Simulation summary

crystal, space group, system, functional, average DOS within approximately ±0.2 eV of the Fermi level [states/eV per atom]
TiWTaC3, P3m1, -1% biaxial strain in the (0001) plane, DFT-LDA, 0.344